| crystal | space group | theory | result |
|---|---|---|---|
| Ac$_3$CmZr$_4$O$_{14}$ | R$\bar{3}$m | r2SCAN | E$_f$ -3.74 eV atom⁻¹ |
| Hf$_2$Ni$_7$ | C2/m | r2SCAN | volume-normalized absorption cross section of a small nanosphere in water (400–700 nm) 15 μm²/μm³; volume-normalized absorption cross section of a small nanosphere in water (700–1350 nm) 3.8 μm²/μm³ |
| Remeika phase La$_3$Ru$_4$Sn$_{13}$ | - | r2SCAN | B$_0$ 92 GPa |
| TlAg(BF$_4$)$_2$ | R$\bar{3}$ | r2SCAN | occupation n_6s per Tl atom 1.9; occupied Tl 6s band centre relative to the VBM -2.19 eV; occupation n_6p per Tl atom 0.3; occupied Tl 6p band centre relative to the VBM -4.43 eV; occupation n_4d per Ag atom 10; occupied Ag 4d band centre relative to the VBM -0.40 eV |
| Sr2Au2Bi | P4/mbm | r2SCAN+rVV10 | atomic volume 28.0 Å³/atom |
| Mg$_4$WRh$_5$ | P4/mmm | r2SCAN | L* 79; CIELAB a* (+ red, − green) 0.00; b* coordinate in CIELAB colour space 4; CIELAB chroma C* 4 |
| Sr2IrGe | Amm2 | r2SCAN | resistivity–mean free path product along the worst axis 79.4 ×10⁻¹⁶ Ω m² |
| K2LaBiS4 | P2/m | r2SCAN+rVV10 | occupied Bi 6s band centre relative to the VBM -9.40 eV; occupation n_6p per Bi atom 2.1; occupation n_3p per S atom 4.9; occupied S 3p band centre relative to the VBM -1.37 eV |
| C$_{14}$H$_{20}$MnN$_2$O$_{10}$ | P$\bar{1}$ | r2SCAN+rVV10 | E$_f$ -0.59 eV atom⁻¹ |
| ZrTiPd4 | Cmcm | r2SCAN | occupation n_4d per Zr atom 2.9; zirconium 4d band centre (filled states only, Fermi level at zero) -2.88 eV; occupation n_3d per Ti atom 2.7; titanium 3d band centre (filled states only, Fermi level at zero) -2.39 eV; occupation n_4d per Pd atom 9.2; palladium 4d band centre (filled states only, Fermi level at zero) -3.72 eV |
| NiSnF$_6$ | R$\bar{3}$ | GW (G0W0 from r2SCAN) | calculated band gap including spin-orbit coupling 6.16 eV; quasiparticle renormalization factor Z at the VBM 0.74; QP renormalization factor Z$_{CBM}$ 0.86 |
| Ca$_4$Ag$_3$Ga | Pmm2 | r2SCAN | Ca 3d partial density of states at the Fermi level per eV per Ca atom 0.54; Ag 4d partial density of states at the Fermi level per eV per Ag atom 0.032; Ga 4s partial density of states at the Fermi level per eV per Ga atom 0.024; Ga 4p partial density of states at the Fermi level per eV per Ga atom 1.21 |